compound & functional & work of separation W$_{sep}$ [J m⁻²] & shortest interfacial contact distance [angstrom] & dipole-induced potential shift at the interface [eV] \\
\hline
orthorhombic AlGaN$_{2}$(010) [wurtzite (10-10)]/CaFe2O4-type SrIn$_{2}$O$_{4}$(101) interface, lattice match 2 & r2SCAN+rVV10 & 1.55 & 1.90 & 1.02 \\
cubic K$_{2}$O(110)/stannite Cu$_{2}$CdGeTe$_{4}$(001) interface & r2SCAN+rVV10 & 0.850 & 1.84 & -2.57 \\